calcium thorium zirconium nitride (Ca3ThZr2N6) (space group C2/m) by r2SCAN + SOC => E_g (r2SCAN+SOC) 1.15 eV